Formula	Space group	Theory	Remark	Conduction-band effective mass [mₑ]
ZnBeLi<sub>2</sub>Sb<sub>2</sub>	P-4m2, No. 115	r²SCAN	doubtful	0.30
AlTlHgSeTe<sub>3</sub>	P1, No. 1	r²SCAN	-	0.25